Calculated properties

amorphous In-Ga oxide (In:Ga = 3:1), In atom (neighbours O at 2.11, 2.12, 2.14, 2.17, 2.21 and 2.57 Å; nearest metal In at 3.22 Å; 2.6 Å from the defect) at interstitial H (charge +1; as a hydroxyl; nearest metals Ga at 2.4 Å, In at 2.6 Å, In at 2.7 Å, In at 2.8 Å and In at 3.1 Å) / DFT (r2SCAN) (remark: such values missed their lab check, which had only other elements; a learned potential made the glass) / ¹¹⁵In NQCC (C_Q): -144 MHz / EFG asymmetry parameter η: 0.40
indium zinc oxide (amorphous, 2 In per 1 Zn), In atom (bonded to 6 O; 2.94 Å from the defect) at interstitial H (charge -1; as a hydroxyl; nearest metals Zn at 2.4 Å, In at 2.6 Å, In at 2.7 Å, Zn at 2.8 Å and In at 2.9 Å) / HSE06 on r²SCAN geometries (remark: such values missed their lab check, which had only other elements; a learned potential made the glass; it may ionize in a larger cell; metals trap two of the electrons, and in HSE06 such forms are almost never as stable as charge +1; includes a lasting rearrangement of the glass) / ¹¹⁵In NQCC (C_Q): -268 MHz
amorphous In-Ga-Zn-O (In:Ga:Zn = 2:1:3), In atom (bonded to 5 O; 3.78 Å from the defect) at an O vacancy (charge +2; the missing O was bonded to 1 Ga and 3 Zn; nearest metals Zn at 2.2 Å, Ga at 2.2 Å, Zn at 2.2 Å, Zn at 2.6 Å and Ga at 3.2 Å) / LAK on r²SCAN geometries (remark: such values missed their lab check, which had only other elements; a learned potential made the glass; includes a lasting rearrangement of the glass) / ¹¹⁵In NQCC (C_Q): -153 MHz
amorphous In-Ga oxide (In:Ga = 2:1), In atom (bonded to 6 O at 2.03 to 2.34 Å), defect-free, quenched sample 4 / r²SCAN with semicore states (remark: such values missed their lab check, which had only other elements; a learned potential made the glass; the sign means little, as η is near 1) / ¹¹⁵In NQCC (C_Q): 223 MHz
amorphous In2O3, In atom (bonded to 5 O at 2.12 to 2.18 Å) (the higher in coupling of 2 such), defect-free, quenched sample 7 / r²SCAN with semicore states (remark: such values missed their lab check, which had only other elements; a learned potential made the glass) / ¹¹⁵In NQCC (C_Q): 426 MHz
indium zinc oxide (amorphous, 5 In per 1 Zn), In atom (bonded to 5 O; 2.69 Å from the defect) at an O vacancy (charge +2; the missing O was bonded to 4 In; nearest metals In at 2.3 Å, In at 2.7 Å, In at 2.7 Å, In at 2.8 Å and In at 3.4 Å) / LAK on r²SCAN geometries (remark: such values missed their lab check, which had only other elements; a learned potential made the glass) / ¹¹⁵In NQCC (C_Q): 243 MHz
amorphous In-Ga-Zn oxide (In:Ga:Zn = 3:2:1), In atom (bonded to 5 O; 3.99 Å from the defect) at an O vacancy (charge 0; the missing O was bonded to 3 In and 1 Ga; nearest metals In at 1.9 Å, In at 2.1 Å, In at 2.4 Å, Ga at 2.4 Å and Ga at 3.7 Å) / DFT (r2SCAN) (remark: such values missed their lab check, which had only other elements; a learned potential made the glass; it may ionize in a larger cell) / ¹¹⁵In NQCC (C_Q): 71 MHz / EFG asymmetry parameter η: 0.88
a-InGaZnO$_4$ obtained at a quenching rate of 270 K ps⁻¹, In atom (with a share of the trapped electrons; neighbours O at 2.16, 2.22, 2.23 and 2.34 Å; nearest metal Zn at 2.61 Å; 1.88 Å from the defect) at an O vacancy with one H 3.6 Å away (charge -1; as H on metal; the missing O was bonded to 2 In and 1 Ga; the metals nearest to the vacant site are Zn at 1.5 Å, In at 1.9 Å, Zn at 2.1 Å, Zn at 2.6 Å and Ga at 3.0 Å) / HSE06 on r²SCAN geometries (remark: such values missed their lab check, which had only other elements; a learned potential made the glass; metals trap two of the electrons, and in HSE06 such forms are almost never as stable as charge +1; includes a lasting rearrangement of the glass) / ¹¹⁵In NQCC (C_Q): -408 MHz / EFG asymmetry parameter η: 0.48